crystal  space group  case  method  remark  result
Ru2Si(100) surface  Pnma, orthorhombic  terminated by Si over Ru  DFT-r2SCAN  -  E_surf 2.70 J m-2
LuY3O6  C2  Y on Lu's site, site 2a at 0 0 0, in the growth that favours it most  r²SCAN with HSE06 band edges  further charges may be stable  formation energy at the VBM for charge state 0 -0.09 eV
Zr5Sn3S(0001) surface  P6_3/mcm, hexagonal  terminated by Zr (out of Zr2S) over Zr3Sn3  DFT-r2SCAN  -  E_vac − EF 3.24 eV
LaIr3Ge2(10-10) surface  P6/mmm, hexagonal  terminated by half a layer of Ir over Ge  DFT-r2SCAN  -  E_surf 1.76 J m-2
Bi3Al5O12  Ia-3d  Cr on Al's site, site 24d at 0.38 0 0.25, in the growth that favours it most  r²SCAN with HSE06 band edges  further charges may be stable  formation energy at the VBM for charge state -3 12.07 eV
Heusler Co2TiAl  Fm-3m  neutral Al vacancy, Al-rich  DFT-r2SCAN  ends as Co on Al's site beside a vacancy of Co  E_f (unrelaxed) 4.34 eV; variation of the total magnetic moment 0.8 μ_B
Y2Pd5Si2(101) surface  P4/mmm, tetragonal  terminated by Pd over Pd and Si  DFT-r2SCAN  -  E_vac − EF 4.28 eV
SrCuSbOSe2  P2_1/m, monoclinic  H interstitial, in the growth that favours it most  r²SCAN with HSE06 band edges  further charges may be stable  formation energy at the VBM for charge state +1 0.56 eV; formation energy at the VBM for charge state 0 1.86 eV; formation energy at the VBM for charge state -1 3.04 eV
Y2OS2  P2_1/c, monoclinic  Y vacancy defect, site 4e at 0.08 0.14 0.32, in the growth that favours it most  r²SCAN with HSE06 band edges  further charges may be stable  formation energy at the VBM for charge state +3 2.36 eV; formation energy at the VBM for charge state +1 3.30 eV; formation energy at the VBM for charge state -1 5.46 eV; formation energy at the VBM for charge state -2 6.07 eV; formation energy at the VBM for charge state -3 7.16 eV
perovskite SrSnO3  Pnma, orthorhombic  Sb substitutional on Sn  DFT-HSE06  further charges may be stable  (0/1+) donor level above the valence band 3.51 eV; (0/1+) donor level below the conduction band 0.02 eV
Cr2N  P-31m  (10-10) surface, ending in half a plane of Cr2N over Cr2N and Cr2N  DFT-r2SCAN  -  average surface stress (fxx + fyy)/2 (positive in tension) 0.3 N/m
SrAg2V4O12  P4/nbm, tetragonal  neutral Sr vacancy defect, Sr-rich  DFT-r2SCAN  -  formation energy E_f 10.29 eV
Ag2Ti2P2S11  Pnma, orthorhombic  -  r²SCAN+rVV10  -  energy of exfoliation 23.6 meV Å⁻²; exfoliation energy 40 meV atom⁻¹; ionization potential (IP) of the isolated layer 5.74 eV; monolayer electron affinity χ 4.86 eV
Cu2CdSiTe2S2  Fmm2  Al on Si's site  r²SCAN with HSE06 band edges  -  (1−/0) acceptor level above the valence band 0.05 eV; (1−/0) acceptor level below the conduction band 1.12 eV
ordered InAs0.75P0.25  P-43m, cubic  Ce substitutional on In  r²SCAN+rVV10 with HSE06 band edges  -  number of singly occupied orbitals in the 0 charge state 1
Te3SeO8(100) surface  P-1, triclinic  terminated by O over O and Te  r²SCAN+rVV10  -  displacement of surface oxygen atoms away from the middle of the slab -0.03 angstrom
Ca2CuO3(001) surface  Immm, orthorhombic  terminated by O over Ca  DFT-r2SCAN  -  site-projected magnetic moment of the outermost Cu atoms 0.46 μ_B
Cu3AsS4  Pmn2_1, orthorhombic  F substitutional on S, site 2a at 0 0.83 0.86, in the growth that favours it most  r²SCAN with HSE06 band edges  further charges may be stable  midgap formation energy 0.80 eV
NaHgPO4(100) surface  Cmcm, orthorhombic  terminated by O over NaHgPO2  DFT-r2SCAN  -  E_surf 0.54 J m-2
scheelite SrWO4  I41/a  Cl on O's site, in the growth that favours it most  r²SCAN with HSE06 band edges  -  midgap formation energy 1.36 eV
CsCdP3O9  Pnma, orthorhombic  Cs vacancy defect  r²SCAN with HSE06 band edges  further charges may be stable  number of singly occupied orbitals in the 0 charge state 1; number of singly occupied orbitals in the -1 charge state 0.00
half-Heusler ScPtSb(100) surface  F-43m, cubic  terminated by ScSb over Pt, from the bulk band edges  DFT-HSE06  -  ionization potential 3.77 eV
tetragonal AgInSe2  -  Se on the In site  DFT-HSE06  -  (0/1+) donor level above the valence band 0.42 eV; (0/1+) donor level below the conduction band 0.52 eV; (1−/0) acceptor level above the valence band 0.70 eV; (1−/0) acceptor level below the conduction band 0.23 eV
Ge(Se1−xOx)2 (x = 0.0625)  I-42d, tetragonal  randomly substituted solid solution  r²SCAN+rVV10  The cell didn't keep the structure that is given, since its atoms moved up to 0.9 Å from their sites, so its values are those of a distorted form  enthalpy of mixing 21.8 meV atom⁻¹; enthalpic interaction parameter 0.558 eV per shared site; mass per unit volume 4.66 g/cm3; deviation from Vegard's law, (V − V_Vegard)/V_Vegard 1.2 %
sulvanite-type Cu3TaS4  -  Ta on the Cu site  DD-RSH-CAM  -  (1+/2+) double donor level above the valence band 0.37 eV; (1+/2+) double donor level below the conduction band 3.23 eV; (0/1+) donor level above the valence band 1.62 eV; (0/1+) donor level below the conduction band 1.98 eV; (1−/0) acceptor level above the valence band 3.07 eV; (1−/0) acceptor level below the conduction band 0.53 eV
ordered Cd0.25Zn0.75Se  P-4m2, tetragonal  neutral Zn vacancy defect, site 2f at 0.5 0.5 0.26, Zn-rich  r²SCAN+rVV10  -  E_f (unrelaxed) 3.90 eV; variation of the total magnetic moment 0.0 μ_B
Cu3GaAl2Se6  C2  Si on Al's site, site 2a at 0 0.5 0  DFT-HSE06  -  (1−/1+) transition level above the valence band 1.77 eV; (1−/1+) transition level below the conduction band 0.14 eV
ordered InSb0.25As0.75  P-43m, cubic  Mn at infinite dilution  r²SCAN+rVV10  it replaces In  solution energy E_sol at solute saturation 0.87 eV; ΔV on adding the solute -11.2 Å³ per solute atom; impurity magnetic moment 4.0 μ_B
I-Cu2WS4  -  H interstitial  DFT-HSE06  -  (0/1+) donor level above the valence band 1.15 eV; (0/1+) donor level below the conduction band 1.18 eV; (1−/0) acceptor level above the valence band 2.28 eV; (1−/0) acceptor level below the conduction band 0.05 eV
Rb2NaHoF6  I4/m, tetragonal  native F interstitial  DFT-HSE06  4f levels left out  (0/1+) donor level above the valence band 0.43 eV; (0/1+) donor level below the conduction band 8.46 eV; (1−/0) acceptor level above the valence band 2.45 eV; (1−/0) acceptor level below the conduction band 6.44 eV
ScTiTe4  P2/m  -  r²SCAN+rVV10  -  atomic volume 28.7 Å3/atom
YHfAu4(001) surface  P4/mmm, tetragonal  terminated by half a layer of Au over Au and Hf  DFT-r2SCAN  -  E_vac − EF 4.53 eV